{"compound": "4H-SiC", "space_group": "No. 186", "system": "erbium-on-carbon substitution, 4H polytype, quasi-cubic (k) C site, charge +2, 1 unpaired electron, Er relaxed off the site", "method": "DFT-PBEsol", "remark": "from a small supercell, whose images affect the defect strongly", "distance from Er to Si (the nearest Si among the neighbors of Er and of its starting site) [Å]": 2.35, "stretching force constant between Er and Si (the nearest Si among the neighbors of Er and of its starting site) [eV/Å²]": 15.4, "distance from Er to Si (the 2nd nearest Si among the neighbors of Er and of its starting site) [Å]": 2.36, "stretching force constant between Er and Si (the 2nd nearest Si among the neighbors of Er and of its starting site) [eV/Å²]": 17.7, "distance from Er to C (the 2 nearest C among the neighbors of Er and of its starting site) [Å]": 2.44, "stretching force constant between Er and C (the 2 nearest C among the neighbors of Er and of its starting site) [eV/Å²]": 5.0}